Computed values

Compound; Case; Method; Bader charge of the Sr atom (defect charge 0) [e]
greenockite (cadmium sulfide); substitutional Sr impurity at the Cd site (Sr_Cd); r²SCAN+rVV10; 1.53